First-principles data

According to r²SCAN+rVV10, an inhibitor layer of hexafluoroacetylacetone (enol) (bound by Hhfac + OH* → C5HO2F6* + H2O) on a-HfO2 (6.7 OH/nm²) (1.19 nm² cell) (remark: this method missed its lab check on layers' densities and losses; one patch of a glass that a learned potential made) has a saturation coverage (until sites run out or further molecules gain over 0.6 eV less than the first) of 2.5 molecules per nm².
At the rev-vdW-DF2//r²SCAN+rVV10 level, an inhibitor layer of HCOOH (bound by HCOOH + OH* → CHO2* + H2O) on SiOCH, modeled as methylated amorphous SiO2 with 2.8 Si-CH3 and 1.4 OH per nm² (1.45 nm² cell) (remark: r2SCAN+rVV10 missed its lab check on layers' densities and losses; another form might fill its gaps; one patch of a glass that a learned potential made; the full layer is unfavourable at 200 °C and 100 Pa; the slab may have a lower form) shows a saturation coverage (until sites run out or further molecules gain over 0.5 eV less than the first) of 1.4 molecules per nm².
According to rev-vdW-DF2//r²SCAN+rVV10, an inhibitor layer of benzoic acid (bound by PhCOOH + OH* → C7H5O2* + H2O) on a-Al2O3 (7.2 OH/nm²) (1.11 nm² cell) (remark: r2SCAN+rVV10 missed its lab check on layers' densities and losses; one patch of a glass that a learned potential made; the slab has a lower form) has a saturation coverage (until sites run out or further molecules gain over 1.0 eV less than the first) of 4.5 molecules per nm².